Simulation summary

According to r2SCAN with half a core hole, an O atom (neighbours Zn at 1.88 Å (which has 3 O), Zn at 1.93 Å (4 O), In at 2.01 Å (4 O); 3.39 Å from the defect) at an O vacancy (charge +2; the missing O was bonded to 2 In and 1 Zn; nearest metals Zn at 2.8 Å, In at 2.9 Å, Zn at 3.2 Å, In at 3.3 Å and Ga at 3.6 Å) in amorphous InGaZnO4 of low density (5.53 g/cm³) (remark: such values missed their lab check; a learned potential made the glass) has an E_onset(with defect) − E_onset(without defect) for the same atom's O K-edge absorption of 0.01 eV and an O K-edge XAS centroid shift vs. the same atom in the defect-free structure of -0.08 eV.
At the LAK with a full core hole on r2SCAN geometries level, an O atom (of a hydroxyl; neighbours Ga at 1.89 Å (which has 4 O), In at 2.33 Å (6 O), In at 2.35 Å (6 O); H at 1.003 Å; 1.0 Å from the defect) at interstitial H (charge +1; as a hydroxyl; nearest metals Ga at 2.3 Å, In at 2.4 Å, Ga at 2.6 Å, In at 3.0 Å and In at 3.4 Å) in amorphous In-Ga-O with In:Ga = 2:1 (remark: such values missed their lab check; a learned potential made the glass) shows an E_onset(with defect) − E_onset(without defect) for the same atom's O K-edge absorption of 1.82 eV and an O K-edge XAS centroid shift vs. the same atom in the defect-free structure of 0.93 eV.